Simulation summary

| Compound | Space group | Functional | Result |
|---|---|---|---|
| EuReO4 | Cmcm | DFT-r2SCAN | Eu 5d PDOS at EF (states/eV/Eu atom) 0.051; Eu 4f PDOS at EF (states/eV/Eu atom) 3.51; Re 5d PDOS at EF (states/eV/Re atom) 0.76; O 2p PDOS at EF (states/eV/O atom) 0.13 |
| Ca2Ag3Ga2 | No. 12 | DFT-r2SCAN | real part of the dielectric constant at a wavelength of 633 nm -12; absorptive part ε2 of the complex permittivity for 633 nm light 14 |